{"compound": "V₃Si₂Ge₄", "space_group": "C2", "method": "r2SCAN", "mean density of states in a window of roughly ±0.4 eV centred on EF [states/eV per atom]": 0.470, "maximum phonon frequency at Γ (simulation cell) [1/cm]": 358.3, "E_mix (ref. VGe₂ and VSi₂, both P6222) [meV/atom]": 29.47}
{"compound": "Cs2TiI2Br4", "space_group": "I4/mmm", "method": "PBEsol", "remark": "doubtful", "static k value": 10}
{"compound": "Ca₃Li₂Al", "space_group": "P4/mmm", "method": "PET-MAD-S 1.6 (machine-learned potential)", "c44 [GPa]": 21.34, "ν (Hill average)": 0.221, "longitudinal sound speed in the polycrystalline material [km s⁻¹]": 5.317, "transverse sound velocity vt of the polycrystalline aggregate [km s⁻¹]": 3.184, "θD from elastic constants [K]": 339.3}
{"compound": "Hf₃SiC", "space_group": "Pm-3m", "method": "r2SCAN", "mean density of states in a window of roughly ±0.2 eV centred on EF [states/eV per atom]": 0.714}
{"compound": "K₃ScCl₆", "space_group": "R-3", "method": "MACE-MPA-0 (machine-learned potential)", "c44 [GPa]": 6.33, "ν (Hill average)": 0.314, "longitudinal sound speed in the polycrystalline material [km s⁻¹]": 3.545, "transverse sound velocity vt of the polycrystalline aggregate [km s⁻¹]": 1.846, "θD from elastic constants [K]": 194.1}
{"compound": "Ga₂AlBAs₄", "space_group": "P-42m", "method": "HSE06", "electron effective mass [m_e]": 0.23}
{"compound": "MgHg₄Se₂Te₃", "space_group": "I-4m2", "method": "PBEsol", "c44 [GPa]": 16.83, "ν (Hill average)": 0.368, "longitudinal sound speed in the polycrystalline material [km s⁻¹]": 2.917, "transverse sound velocity vt of the polycrystalline aggregate [km s⁻¹]": 1.333, "θD from elastic constants [K]": 140.9}
{"compound": "CuGa3As2Te2", "space_group": "P-4m2", "system": "+0.5% biaxial strain in the (110) plane", "method": "LDA", "energy relative to the unstrained structure [meV/atom]": 0.326, "avg. in-plane stress (+ = tension) [GPa]": 0.444}